Task: estimate the one-shot HSE06 on r2SCAN+rVV10 orbitals and geometries result for a vacuum-separated ZrO$_{2}$ (101) slab containing 8 cation planes and constructed from the non-centrosymmetric orthorhombic structure (space group Pca2_1) (2 adsorbed H$_{2}$O per face in a 37 Å² cell, negative face given 1 H⁺ taken from the positive face, polar direction c) (remark: not checked against measurements).
Answer: surface energy (mean of both faces, relative to the crystal and free H2O at 0 K) 0.23 J/m², energy relative to the bulk monoclinic (P21/c) phase and free H2O at 0 K 129.1 meV per cation, energy of the crystal that it was cut from relative to the bulk monoclinic (P21/c) phase 62.4 meV per cation and energy change from the bare film (per cell, taking up H2O, negative if favorable) -7.172 eV